First-principles data

[PBEsol+DMFT] GaTi2N [P6_3/mmc], point defect Ru_Ga, substituted fraction x = 1/8: largest lasting moment of a d shell in the paramagnet = 0.126 μB, largest instantaneous moment of a d shell = 1.551 μB
[r²SCAN] ZnCa3PS2Cl [Immm]: volume = 22.4 Å³ per atom
[rev-vdW-DF2] Al16Ru7Ti6 [Fm-3m], neutral point defect V_Ru (site 1 of 2), supercell of 29 atoms: density of states within about 0.4 eV of the Fermi level = 0.731 states/eV per atom
[TM] Rh2ScSi2 [I4/mmm], point defect Ag_Rh, substituted fraction x = 1/10 (remark: doubtful: it includes the strain energy of another functional's geometry): substitution energy = 2.39 eV